formula	symmetry	system	functional	remark	surface energy σ [J m⁻²]
Al2MoO6	P42/mnm	(001) surface, 4.3 Å film	PET-MAD-S 1.6 (machine-learned potential)	-	1.97
Pd6Au5Al(001) surface	Immm, no. 71	18.7 Å thick film	r²SCAN	-	1.23
NiSnSb2(11-20) surface	P3m1, no. 156	8.2 Å thick film	GGA-PBEsol	-	0.03
MgBiS2Br(100) surface	C2/m, no. 12	6.3 Å thick film	vdW-DF-C09	doubtful: it includes the strain energy of another functional's geometry	0.68